Computed values

Compound, Space group, Case, Method, Surface energy [J/m2]
CdAl4O7, C2/c, (31-1) surface, r2SCAN meta-GGA, 1.48